## Zr₆Co₁₆Ge₇ (Fm-3m)
r2SCAN meta-GGA results
energy of formation: -0.40 eV per atom

## TaNbO₂N₂ (P2₁)
r2SCAN meta-GGA results
energy of formation: -2.08 eV per atom